Calculated properties

AlN (hexagonal, P63mc) with 6.25% Ge occupancy on the Al site (3.0×10²¹ cm⁻³), neutral dopants on a regular lattice, r2SCAN cell of the dopant-free crystal, SOC off by LAK on r2SCAN geometries (remark: not checked against measurements; its carriers are neither clearly free nor bound; the conduction band edge is ill-defined) -> shift on doping of the lowest level into which the conduction band edge splits (minority spin) -1.025 eV, spectral weight of the lowest level into which the conduction band edge splits (minority spin) 41 %, shift on doping of the second-lowest level into which the conduction band edge splits (minority spin) 0.307 eV, spectral weight of the second-lowest level into which the conduction band edge splits (minority spin) 54 %
zinc-doped germanium (Fd-3m) with a substitutional dopant concentration of 3.4×10²⁰ cm⁻³ (0.781 at.%), periodically doped with neutral impurities, r2SCAN cell parameters from before doping, excluding SOC, CB edge read at the L point by LAK on r2SCAN geometries (remark: not checked against measurements) -> shift on doping of the lowest level into which the conduction band edge splits 0.031 eV, spectral weight of the lowest level into which the conduction band edge splits 86 %, shift on doping of the second-lowest level into which the conduction band edge splits 0.112 eV, spectral weight of the second-lowest level into which the conduction band edge splits 11 %
sulfur-doped SiGe (F-43m) with a dopant concentration of 7.3×10²⁰ atoms/cm³ (3.12% of the germanium replaced), ordered alloy, neutral dopants in a periodic supercell, undoped r2SCAN lattice parameters, -43m site symmetry, without SOC by TASK on r2SCAN geometries (remark: not checked against measurements; another form is close in energy, and other methods may prefer it; its carriers are neither clearly free nor bound; the conduction band edge is ill-defined) -> shift on doping of the lowest level into which the conduction band edge splits -0.322 eV, spectral weight of the lowest level into which the conduction band edge splits 46 %, shift on doping of the second-lowest level into which the conduction band edge splits -0.027 eV, spectral weight of the second-lowest level into which the conduction band edge splits 14 %, shift on doping of the third-lowest level into which the conduction band edge splits 0.220 eV, spectral weight of the third-lowest level into which the conduction band edge splits 38 %
selenium-doped silicon (Fd-3m) with a substitutional dopant concentration of 3.9×10²⁰ cm⁻³ (0.781 at.%), neutral dopants on a regular lattice, r2SCAN cell of the dopant-free crystal, SOC off by LAK on r2SCAN geometries (remark: not checked against measurements; its carriers are neither clearly free nor bound; the conduction band edge is ill-defined) -> shift on doping of the lowest level into which the conduction band edge splits -0.210 eV, spectral weight of the lowest level into which the conduction band edge splits 44 %, shift on doping of the second-lowest level into which the conduction band edge splits 0.031 eV, spectral weight of the second-lowest level into which the conduction band edge splits 33 %, shift on doping of the third-lowest level into which the conduction band edge splits 0.197 eV, spectral weight of the third-lowest level into which the conduction band edge splits 22 %
4H-SiC (P63mc) with Se on 6.25% of the Si sites (3.0×10²¹ cm⁻³), periodic array of neutral dopants, site beside 4 C (quasi-cubic), at the undoped r2SCAN lattice, site symmetry m, no spin-orbit coupling by TASK on r2SCAN geometries (remark: not checked against measurements; another form is close in energy, and other methods may prefer it; the conduction band edge is ill-defined) -> shift on doping of the lowest level into which the conduction band edge splits -0.343 eV, spectral weight of the lowest level into which the conduction band edge splits 42 %, shift on doping of the second-lowest level into which the conduction band edge splits 0.011 eV, spectral weight of the second-lowest level into which the conduction band edge splits 26 %, shift on doping of the third-lowest level into which the conduction band edge splits 0.218 eV, spectral weight of the third-lowest level into which the conduction band edge splits 13 %
2H-MoS2 (P63/mmc) with Fe on 4.17% of the Mo sites (7.7×10²⁰ cm⁻³), bulk layered crystal, periodic array of neutral dopants, at the undoped r2SCAN+rVV10 lattice, site symmetry mm2, no spin-orbit coupling by LAK on r2SCAN+rVV10 geometries (remark: not checked against measurements; another form is close in energy, and other methods may prefer it) -> shift on doping of the lowest level into which the conduction band edge splits (minority spin) -0.167 eV, spectral weight of the lowest level into which the conduction band edge splits (minority spin) 9 %, shift on doping of the second-lowest level into which the conduction band edge splits (minority spin) -0.098 eV, spectral weight of the second-lowest level into which the conduction band edge splits (minority spin) 20 %, shift on doping of the third-lowest level into which the conduction band edge splits (minority spin) 0.022 eV, spectral weight of the third-lowest level into which the conduction band edge splits (minority spin) 56 %
InGaZnO4 (R3m) with Sb on 25% of the Ga sites (3.1×10²¹ cm⁻³), crystal with Ga and Zn in separate layers, periodic array of neutral dopants, at the undoped r2SCAN lattice, site symmetry m, no spin-orbit coupling by r2SCAN (remark: not checked against measurements) -> shift on doping of the lowest level into which the conduction band edge splits -2.118 eV, spectral weight of the lowest level into which the conduction band edge splits 10 %, shift on doping of the second-lowest level into which the conduction band edge splits 0.929 eV, spectral weight of the second-lowest level into which the conduction band edge splits 63 %
2H-MoS2 (P63/mmc) with O on 6.25% of the S sites (2.3×10²¹ cm⁻³), bulk layered crystal, periodic array of neutral dopants, at the undoped r2SCAN+rVV10 lattice, no spin-orbit coupling by HSE06 on r2SCAN+rVV10 geometries (remark: not checked against measurements) -> shift on doping of the lowest level into which the conduction band edge splits 0.052 eV, spectral weight of the lowest level into which the conduction band edge splits 71 %, shift on doping of the second-lowest level into which the conduction band edge splits 0.209 eV, spectral weight of the second-lowest level into which the conduction band edge splits 24 %
SiGe (F-43m) with Se on 6.25% of the Ge sites (1.5×10²¹ cm⁻³), ordered alloy, periodic array of neutral dopants, at the undoped r2SCAN lattice, no spin-orbit coupling by LAK on r2SCAN geometries (remark: not checked against measurements; its carriers are neither clearly free nor bound; the conduction band edge is ill-defined) -> shift on doping of the lowest level into which the conduction band edge splits -0.389 eV, spectral weight of the lowest level into which the conduction band edge splits 58 %, shift on doping of the second-lowest level into which the conduction band edge splits 0.218 eV, spectral weight of the second-lowest level into which the conduction band edge splits 36 %
2H-MoTe2:F (P63/mmc, [F] = 5.4×10²⁰ cm⁻³, 2.08% of Te sites), bulk layered host, neutral dopants in periodic supercell geometry, lattice held at undoped r2SCAN+rVV10 values, site sym. m, w/o SOC by TASK on r2SCAN+rVV10 geometries (remark: not checked against measurements; another form is close in energy, and other methods may prefer it; the conduction band edge is ill-defined) -> shift on doping of the lowest level into which the conduction band edge splits (majority spin) -0.039 eV, spectral weight of the lowest level into which the conduction band edge splits (majority spin) 17 %, shift on doping of the second-lowest level into which the conduction band edge splits (majority spin) 0.024 eV, spectral weight of the second-lowest level into which the conduction band edge splits (majority spin) 71 %
3C-SiC (F-43m) containing 3.0×10²¹ cm⁻³ of substitutional Ti_Si (6.25% of the Si sublattice), neutral dopants on a regular lattice, r2SCAN cell of the dopant-free crystal, SOC off by TASK on r2SCAN geometries (remark: not checked against measurements) -> shift on doping of the lowest level into which the conduction band edge splits -3.031 eV, spectral weight of the lowest level into which the conduction band edge splits 7 %, shift on doping of the second-lowest level into which the conduction band edge splits 0.014 eV, spectral weight of the second-lowest level into which the conduction band edge splits 84 %
Zn2SnO4 (P4122), with 6.25% of Zn replaced by Ta (1.5 × 10^21 cm^-3), r2SCAN cell dimensions of the dopant-free crystal, periodic neutral dopants on 6-coordinate sites with O ligands, local point group 1, spin-orbit effects excluded by TASK on r2SCAN geometries (remark: not checked against measurements; its carriers are neither clearly free nor bound; the conduction band edge is ill-defined) -> shift on doping of the lowest level into which the conduction band edge splits (majority spin) -1.285 eV, spectral weight of the lowest level into which the conduction band edge splits (majority spin) 33 %, shift on doping of the second-lowest level into which the conduction band edge splits (majority spin) 0.404 eV, spectral weight of the second-lowest level into which the conduction band edge splits (majority spin) 28 %, shift on doping of the third-lowest level into which the conduction band edge splits (majority spin) 0.505 eV, spectral weight of the third-lowest level into which the conduction band edge splits (majority spin) 34 %
3C-SiC (F-43m) with Tl on 3.12% of the C sites (1.5×10²¹ cm⁻³), periodic array of neutral dopants, at the undoped r2SCAN lattice, no spin-orbit coupling by r2SCAN (remark: not checked against measurements; the conduction band edge is ill-defined) -> shift on doping of the lowest level into which the conduction band edge splits (majority spin) -0.380 eV, spectral weight of the lowest level into which the conduction band edge splits (majority spin) 30 %, shift on doping of the second-lowest level into which the conduction band edge splits (majority spin) 0.210 eV, spectral weight of the second-lowest level into which the conduction band edge splits (majority spin) 63 %
GaAs (F-43m) with F on 6.25% of the As sites (1.4×10²¹ cm⁻³), periodically arranged neutral dopants, cell fixed to the undoped r2SCAN one, site point group mm2, spin-orbit interaction omitted by TASK on r2SCAN geometries (remark: not checked against measurements; the host is distorted throughout the cell) -> shift on doping of the lowest level into which the conduction band edge splits -2.591 eV, spectral weight of the lowest level into which the conduction band edge splits 7 %, shift on doping of the second-lowest level into which the conduction band edge splits 0.138 eV, spectral weight of the second-lowest level into which the conduction band edge splits 61 %, shift on doping of the third-lowest level into which the conduction band edge splits 0.749 eV, spectral weight of the third-lowest level into which the conduction band edge splits 11 %